DFT results

Pd2RuF8 in C2/m was studied in DFT (r2SCAN), where its elastic constant (C44) equals 14.9 GPa, its elastic constant (C55) equals 6.1 GPa, its elastic constant (C66) equals 11.0 GPa, its elastic constant (C15) equals -17.2 GPa, its elastic constant (C25) equals -1.2 GPa and its elastic constant (C35) equals -10.9 GPa.
NaLiGa2Se4 (sodium lithium gallium selenide) in No. 82 was studied in r²SCAN+rVV10, where its nearest neighbours (Ga–Se) equals 2.40 Å, its nearest neighbours (Li–Se) equals 2.63 Å and its nearest neighbours (Na–Se) equals 2.79 Å.
Within DFT (r2SCAN), Au4InSb (gold indium antimonide) in No. 13 is found to have an electrons per atom (filled shells, Au 5d) of 9.7, a band centre from the Fermi level (filled shells, Au 5d) of -4.62 eV, an electrons per atom (filled shells, In 5s) of 1.4, a band centre from the Fermi level (filled shells, In 5s) of -5.91 eV, an electrons per atom (filled shells, In 5p) of 2.2 and a band centre from the Fermi level (filled shells, In 5p) of -3.79 eV.
Li3Cu4CrO8 in C2/m was studied in r²SCAN+U, where its volume equals 9.1 Å³ per atom.
Within DFT (r2SCAN), the Ti-Mn-Ga compound TiMn2Ga3 in No. 65 is found to have a formation energy of -0.33 eV per atom.
the Mn-Rh-Cu compound MnRh14Cu in No. 123 was studied in DFT (r2SCAN), where its mean Bader basin volume (Mn) equals 9.8 Å³, its mean Bader basin volume (Rh) equals 14.1 Å³ and its mean Bader basin volume (Cu) equals 10.5 Å³.
Within DFT (r2SCAN), the Sr-Pt compound Sr2Pt3 in No. 64 is found to have a resistivity times mean free path along worst axis of 53.3 ×10⁻¹⁶ Ω m².
TmCrB4 (thulium chromium boride) in No. 55 was studied in DFT (r2SCAN), where its electrons per atom (filled shells, Tm 5d) equals 2.1, its band centre from the Fermi level (filled shells, Tm 5d) equals -4.21 eV, its electrons per atom (filled shells, Cr 3d) equals 5.0, its band centre from the Fermi level (filled shells, Cr 3d) equals -2.66 eV, its electrons per atom (filled shells, B 2p) equals 2.5 and its band centre from the Fermi level (filled shells, B 2p) equals -4.55 eV.